Calculated properties

Calculations on adsorbed cyclic CCHCHCHCH on the HfN(100) surface exposing both Hf and N with rev-vdW-DF2 (remark: the program warned about an electronic state) yield a d_min(C–Hf), adsorbate C to surface Hf of 2.29 Å, a longest C–C bond in the adsorbed species of 1.44 Å and a max. C-H bond length (adsorbate) of 1.10 Å. With ωB97X-D3(BJ), we obtain for gaseous V(vinyl)Cl3 (name: trichloro(vinyl)vanadium) a vibrational zero-point energy of 1.246 eV. With rev-vdW-DF2, we obtain for the bond-breaking step that turns adsorbed Ti(NH2)Br3 into adsorbed Ti(NH)Br3 plus hydrogen adatom on N/Ti-terminated TiN(100) (remark: this method missed its lab check) an E_TS − E_IS, with the adsorbed reactant as initial state of 1.33 eV. Calculations on an O atom (neighbours Ga at 1.83 Å (which has 4 O), Ga at 1.87 Å (4 O), In at 2.09 Å (5 O)) in amorphous InGaO_x (In/Ga = 1/1) (defect-free, quenched sample 3, 1 eV broadening, energy scale calibrated to ZnO's measured peak) with r2SCAN with half a core hole (remark: not checked against measurements; a learned potential made the glass) yield a cross section at the 1st of 3 maxima in the O K-edge NEXAFS spectrum of 0.97 Mb, a σ_abs at O K-edge peak 2 of 3 of 1.66 Mb and a σ_abs at the 3rd of 3 O K-edge peaks of 0.42 Mb. With r²SCAN, we obtain for polar orthorhombic (Pca21) HfO2 with Si on 6.25% of the cation sites ((111) film at 0% biaxial strain, one quasi-random Hf30Si2O64 cell, uniform polarization reversal with oxygen crossing the cation planes, through Pbcm) (remark: not checked against measurements) an energy barrier for polarization reversal of 204.4 meV per formula unit, a reaction energy of polarization switching, E_final − E_initial, without dopant rearrangement of 0.1 meV per formula unit and a c-axis spontaneous polarization, half the polarization change on switching of 83.2 μC/cm². Calculations on amorphous In-Ga-Zn oxide (In:Ga:Zn = 2:1:2) with r²SCAN (remark: a learned potential made the glass) yield a P(CN = 4) for In of 7 %, a P(CN = 5) for In of 46 %, a P(CN = 6) for In of 46 % and a P(CN = 7) for In of 1 %. With r2SCAN + transition-state theory with r2SCAN vibrations, we obtain for cubic cobalt disilicide (space group Fm-3m) (stoichiometric crystal) (remark: this method missed its lab check on diffusion in compounds; the vibrations may not be converged with the k-points; a lower path may exist) a log₁₀(D / cm² s⁻¹) for net Si transport at 100 °C (non-tracer) of -54.4, a log₁₀(D / cm² s⁻¹) for net Si transport at 300 °C (non-tracer) of -36.5, a log₁₀(D / cm² s⁻¹) for net Si transport at 400 °C (non-tracer) of -31.5 and a diffusion prefactor D_0 for net transport of silicon, not tracer of 0.001 cm²/s. Calculations on one hydrogen atom per cell adsorbed on CsCl-type RuAl(110) (101 Å² surface cell) with r2SCAN + Boltzmann transport (remark: this method missed its lab check on pure metals) yield a degree of diffuse electron scattering, 1 - p (0 when purely specular) of 0.461, a (ρ_film − ρ_0)·t/2 for a thick film with two identical surfaces, averaged over current directions of 5.03 μΩ cm nm, a (ρ_film − ρ_0)·t/2 for a thick film with two identical surfaces, j ∥ [001] of 0.74 μΩ cm nm, a (ρ_film − ρ_0)·t/2 for a thick film with two identical surfaces, j ∥ [1-10] of 9.32 μΩ cm nm, a non-specular (diffuse) scattering cross section per defect of 5.0 Å² and an increase in ρt over the clean surface, normalized to 1 defect per nm² of 0.55 μΩ cm nm. Calculations on the etch step *AuCl2 + *Cl → AuCl3(g) (the Au is an adatom, and takes Cl from the terrace) on Au(111) with 3.4 Cl per nm² on its terrace (1.16 nm² cell) with r2SCAN+rVV10 yield a zero-point contribution to ΔE_rxn to the separated products of -0.01 eV. With r2SCAN+rVV10//rev-vdW-DF2, we obtain for CH2NH/Mo3Si(110) (Si-terminated) (remark: the same calculation in rev-vdW-DF2 missed its lab check on binding energies) a Gibbs adsorption energy within the harmonic approximation at 200 °C and 10 Pa of -0.41 eV, a Gibbs adsorption energy within the harmonic approximation at 300 °C and 10 Pa of -0.14 eV and a Gibbs adsorption energy within the harmonic approximation at 400 °C and 10 Pa of 0.13 eV. Calculations on Ru in an interstitial position (Ru_i) in rhombohedral aluminum fluoride with r2SCAN with HSE06 band edges (remark: a lower state may be missing; less sure for a partly filled d or f shell; an unsure finite-size correction; the host's gap may be too narrow) yield a (2+/1+) thermodynamic transition level above the valence band edge of 4.66 eV and a (2+/1+) thermodynamic transition level below the conduction band edge of 5.85 eV. With rev-vdW-DF2, we obtain for Ti(cyclo[CCHCHCHCH])Cl3 adsorbed on Si-terminated C54-TiSi2(111) (remark: this method missed its lab check) a reaction energy to form it from solid titanium and gaseous CH4, HCl and H2 of 0.66 eV. Calculations on the Sn–H complex (Sn_Si–H_i) in alpha-quartz silica (charge 0, spin 1/2, about C1 symmetry, nucleus: H with 1 O at 0.97 Å, part of the defect, 2.72 Å from the atom with the most spin) with DD-PBE0 on HSE06 geometries yield an isotropic ¹H HFCC a_iso of 0.24 MHz, an axial component b of the ¹H hyperfine tensor (with A∥ = a + 2b) of 1.64 MHz and a net spin within the atom's Voronoi cell of 0.001 electrons. Calculations on monoclinic Cu2P7 (space group C2/m) with rev-vdW-DF2 yield a maximum phonon frequency without non-analytical term correction (NAC) of 486 cm⁻¹, a ZPE of 0.050 eV atom⁻¹ and a phonon entropy at 298 K per mole of formula units of 216.4 J/(mol K). With HSE06-D3(BJ)//r2SCAN+rVV10, we obtain for the etch step (*Si)2(*SiF)Si• + PF5(g) → (*Si)2(*SiF)SiF + PF4(g) (the dangling bond taking F from PF5) on Si(100)-(2×1), with one F on each dimer atom (1.18 nm² cell) (remark: this method missed its lab check on barriers; its electronic state is in doubt; semilocal DFT tends to lower or remove radicals' barriers; the path was followed in a higher electronic state) an E_a from the adsorbed state of 0.78 eV, a transition state energy with respect to the separated reactants of 0.48 eV and a reverse barrier from the adsorbed products of 0.02 eV. Calculations on the reaction Al(Me-amd)* → Al* + Me-amd* on Al/Co-terminated CoAl(110) (Me-amd: N,N'-dimethylacetamidinate) with harmonic transition-state theory on RPBE//rev-vdW-DF2 (remark: a much lower path may exist; DFT didn't follow the whole path) yield a log₁₀ of the forward rate constant k_f (s⁻¹) at 200 °C of -11.3, a log₁₀ of the forward rate constant k_f (s⁻¹) at 300 °C of -7.5, a log₁₀ of the forward rate constant k_f (s⁻¹) at 400 °C of -4.9 and a log10 of the reverse reaction rate per site in s⁻¹ at unit coverages and 300 °C of 6.8. Calculations on methoxo(methyl)bis(methylcyclopentadienyl)hafnium adsorbed on amorphous Al2O3 with 7.2 OH per nm² (2.22 nm² cell, gas at 10 Pa) with transition-state theory on ωB97M-V//r2SCAN+rVV10 (remark: not checked against measurements; includes a rearrangement of the surface; one patch of a glass that a learned potential made; the slab has a lower form) yield a log10 of the equilibrium fractional coverage by the intact molecule at 250 °C, ignoring reactions of -4.8. With optB86b-vdW, we obtain for AbA/BaB/AcA/CbC/BcB-stacked 5-layer WS2 (sites lettered from the bottom, anions in capitals) (remark: not checked against measurements) an atom-averaged electrostatic potential of layer 2 minus that of layer 1 (counting from the bottom) of 7.4 mV, an atom-averaged electrostatic potential of layer 3 minus that of layer 2 (counting from the bottom) of -56.9 mV, an atom-averaged electrostatic potential of layer 4 minus that of layer 3 (counting from the bottom) of -57.8 mV and an atom-averaged electrostatic potential of layer 5 minus that of layer 4 (counting from the bottom) of -8.0 mV. Calculations on a substitutional fluorine impurity (F_O) in an amorphous oxide of In and Ga in the atomic ratio 2:1 (at an O site originally bonded to Ga at 1.86 Å, Ga at 1.94 Å, In at 2.26 Å) with r²SCAN (remark: a learned potential made the glass; not checked against measurements; one site in one model; in a larger cell the conduction band may take its electrons; includes a lasting rearrangement of the glass) yield a (1+/1-) thermodynamic transition level below the conduction band edge of -1.38 eV. With scalar-relativistic r2SCAN, we obtain for an isolated system of one neutral hydrogen atom and one neutral osmium atom (lowest electronic state found, spin-unrestricted) a N↑ − N↓ at 0.07 Å separation of 3, a N↑ − N↓ at 0.1 Å separation of 3, a N↑ − N↓ at 0.125 Å separation of 3, a N↑ − N↓ at 0.15 Å separation of 3, a N↑ − N↓ at 0.2 Å separation of 3 and a N↑ − N↓ at 0.25 Å separation of 3. With r2SCAN+rVV10, we obtain for a free-standing (01-11) film of 6 cation layers cut from hexagonal (P-3m1) La2O3 (indexed on a 3.9 × 3.9 × 6.1 Å cell, 2×1 cell, with 1 NH3 taken up on each face per 55 Å² cell) (remark: not checked against measurements; sensitive to the arrangement of H) an abs(E_vac(top face) − E_vac(bottom face)) of 0.00 eV and an IP − IP_bare (each from the bulk valence band edge and averaged over both faces) of -0.09 eV. With r²SCAN, we obtain for shear displacement of 1/2[1-11] across the (110) slip plane in cubic tungsten (space group Im-3m) (remark: not checked against measurements) an unstable stacking energy, atoms relaxed only perpendicular to the fault plane of 1942 mJ/m², a fractional slip displacement at the energy maximum, relaxed only along the plane normal of 0.5 and a peak restoring shear stress from the GSFE curve, normal-only relaxation of 23.13 GPa. Calculations on the gas-phase dissociative electron attachment e⁻ + As(CF3)2 → As(CF3)⁻ + CF3 with B2GP-PLYP-D3(BJ)//ωB97X-D3(BJ) (remark: not checked against measurements) yield an E_th (thermochemical, 0 K) of 0.68 eV. Calculations on the reaction Al(CH3)* → Al* + CH3* on Al/Sc-terminated Al3Sc(111) with r2SCAN+rVV10//rev-vdW-DF2 (remark: this method puts whole depositions too far uphill) yield a reaction energy relative to isolated adsorbed species, without coadsorbate interactions of 0.29 eV.